First-principles data

When silver at the silicon position (AgSi) in 4H-silicon carbide (4H polytype, charge +1, spin 1, on the hexagonal site of Si, about C1 symmetry, nucleus: Si with 4 C at 1.86 to 1.89 Å, 1.86 Å from the atom with the most spin) is calculated with DD-PBE0 on HSE06 geometries (remark: the isotropic part lacks core polarization), the ²⁹Si isotropic hyperfine coupling constant is 10.1 MHz and the ²⁹Si anisotropic HFCC A_aniso (A∥ = A_iso + 2A_aniso) is 0.10 MHz.